With r2SCAN on r2SCAN+rVV10 geometries, we obtain for an N atom (in C6H18N3Zr; bonded to 2 H and Zr; accepting an H bond from O) of the adsorbed product of the step O-Zr(NEtMe)3* + NH3 → O-Zr(NH2)(NEtMe)2* + HNEtMe (earlier: Zr(NEtMe)4 binds at O-H and loses NEtMe as HNEtMe) on α-cristobalite SiO2 (101) with silanol number α_OH = 4.9 nm⁻² (single silanols) (surface concentration Γ = 0.61 nm⁻²) (remark: the product may have lower forms) a ground-state partial charge on N from Bader analysis of -1.44 e, a Bader atomic charge q(N) in the core-hole final state, hole charge counted of -1.30 e and an increase in the adsorbate's Bader electron population with the core hole (an overestimate of the charge transfer) of 0.15.